Simulation summary

| formula | symmetry | case | functional | E_surf [J m-2] |
|---|---|---|---|---|
| monoclinic AsGa3Se2Te | Cm | (100) surface | r2SCAN+rVV10 | 0.57 |
| orthorhombic MgO3V | Cmcm | (101) surface | DFT (r2SCAN) | 0.88 |
| tetragonal Bi8Cu3Pr4 | P-4m2 | (112) surface | DFT (r2SCAN) | 0.71 |
| rhombohedral Cu3Mg2Pt | R-3m | (10-14) surface | DFT (r2SCAN) | 1.58 |
| monoclinic Cu2O2Pb | C2/c | (110) surface | DFT (r2SCAN) | 0.51 |
| cubic AlCo4Fe3 | Im-3m | (321) surface | DFT (r2SCAN) | 2.89 |
| Zr2PSe2 | P63mc | (0001) surface | r2SCAN+D4 | 0.13 |
| orthorhombic BeC7Si4V20 | Cmm2 | (111) surface | DFT (r2SCAN) | 3.26 |
| tetragonal As3Ca2Pd4 | I-4m2 | (116) surface | DFT (PBEsol) | 0.96 |
| tetragonal LaNi2P2 | I4/mmm | (103) surface, non-spin-polarized | DFT (PBEsol) | 1.04 |
| NdCu4Ag | F-43m | (111) surface | r2SCAN+rVV10 | 1.62 |
| Mn5Co6Ga | Immm | (101) surface | DFT (r2SCAN) | 2.27 |